Formula, Space group, System, Functional, Remark, Result
Sr4PbTe3Se2, No. 8, -, r2SCAN, -, ε(0) 25.3
Ba3LaO4, C2/m, "-4.5% biaxial strain in the (001) plane, other dimensions held", WC, -, electronic DOS in a window of about ±0.2 eV centered on the Fermi energy 0.192 states/eV per atom; strain energy 61.08 meV atom⁻¹; average in-plane stress (σxx + σyy)/2 (tensile > 0) -12.60 GPa
Ti2Pt2GeSi, No. 160, (0001) in-plane biaxial strain of -2%, PBEsol, doubtful, mean clamped-ion dielectric constant 18.42; long-wavelength index of refraction (isotropic average) 4.292
Na2CaSnBr6, No. 146, -, MACE-MPA-0 (machine-learned potential), -, Hill-averaged shear modulus GH 7.80 GPa; Hill-averaged Young's modulus 20.65 GPa; single-crystal elastic constant C11 29.34 GPa; single-crystal elastic constant C12 14.26 GPa; single-crystal elastic constant C13 15.22 GPa; single-crystal elastic constant C33 27.04 GPa